First-principles data

Sc8InGaAl2N12 in P-1, No. 2, Vac_Sc^{×} (site 1 of 4), 24-atom supercell / rev-vdW-DF2 (remark: doubtful) / total spin magnetic moment of the cell: 0.374 μB / highest spin moment of any atom: 0.143 μB
niobium tungsten selenide (NbWSe4) in C2/m, No. 12 / rev-vdW-DF2 / calculated energy gap: 0.00 eV
Zr2GeSi3 in C2/m, No. 12, (001) surface plane, 14.9 Å slab / PBE / surface energy per unit area: 1.25 J m⁻²
Ga4TeSeS2 in Cm, No. 8 / MACE-MPA-0+D3(BJ) (machine-learned potential) / polycrystalline shear modulus in the Voigt-Reuss-Hill approximation: 19.79 GPa / E_Hill: 49.37 GPa / Hill-averaged Poisson ratio: 0.247